Calculated properties

Q: What does rev-vdW-DF2 on r2SCAN+rVV10 geometries give for one Zn atom on free-standing monolayer h-BN with a single B vacancy whose 3 rim atoms are replaced by O (remark: not checked against measurements)?
A: The through-sheet diffusion barrier from where the atom lands is 5.25 eV.